## tetragonal O4 S1 Zn1 (I-4)
r2SCAN+U, scaled to measurement results
E_em(Mn²⁺) from r²SCAN+U: 2.21 eV

## trigonal Mg1 O6 Sn1 Te1 (P-31c)
r2SCAN+U, scaled to measurement results
E_em(Mn²⁺) from r²SCAN+U: 2.16 eV

## orthorhombic thallium calcium bromide TlCaBr3 (Pnma)
r2SCAN+U, scaled to measurement results
E_em(Mn²⁺) from r²SCAN+U: 2.16 eV

## BaZn2O3 (Immm)
r2SCAN+U, scaled to measurement results
E_em(Mn²⁺) from r²SCAN+U: 1.65 eV

## cubic calcium yttrium oxide CaY2O4 (Fd-3m)
r2SCAN+U, scaled to measurement results
E_em(Mn²⁺) from r²SCAN+U: 2.72 eV

## monoclinic magnesium cadmium sulfide Mg5CdS6 (C2/m)
r2SCAN+U, scaled to measurement results
E_em(Mn²⁺) from r²SCAN+U: 1.84 eV

## trigonal cadmium zirconium bromide CdZrBr6 (P-31c)
r2SCAN+U, scaled to measurement results
E_em(Mn²⁺) from r²SCAN+U: 1.90 eV

## petedunnite (CaZnSi2O6) (C2/c)
r2SCAN+U, scaled to measurement results
E_em(Mn²⁺) from r²SCAN+U: 1.82 eV

## CaNb2O6 (Pbcn)
r2SCAN+U, scaled to measurement results
E_em(Mn²⁺) from r²SCAN+U: 1.98 eV

## CdC4N2H10Cl4F6 (C2/c)
r2SCAN+U, scaled to measurement results
E_em(Mn²⁺) from r²SCAN+U: 2.01 eV

## monoclinic Ca1 La1 Mg1 O6 Ta1 (Pc)
r2SCAN+U, scaled to measurement results
E_em(Mn²⁺) from r²SCAN+U: 1.59 eV

## rhombohedral Mg3 O6 Te1 (R3)
r2SCAN+U, scaled to measurement results
E_em(Mn²⁺) from r²SCAN+U: 1.82 eV

## cubic magnesium oxide MgO (Fm-3m)
r2SCAN+U, scaled to measurement results
E_em(Mn²⁺) from r²SCAN+U: 1.66 eV

## orthorhombic ZnSiN2 (Pna2_1)
r2SCAN+U, scaled to measurement results
E_em(Mn²⁺) from r²SCAN+U: 2.17 eV

## MgCdSeS (Pna21)
r2SCAN+U, scaled to measurement results
E_em(Mn²⁺) from r²SCAN+U: 2.27 eV

## B1 MgSe
r2SCAN+U, scaled to measurement results
E_em(Mn²⁺) from r²SCAN+U: 1.93 eV